First-principles data

With DFT-r2SCAN, we obtain for YAgSi2 in Cmcm a mean interband ε2 from 800 to 2500 nm of 35.
Calculations on In2(BF4)F in Cm with r2SCAN+rVV10 yield a shear modulus of 13.4 GPa, a Young's modulus of 34.8 GPa, a Poisson ratio of 0.30, a density of 4.29 g/cm³, a hydrostatic bulk modulus of 28.5 GPa and a universal anisotropy index of 2.6.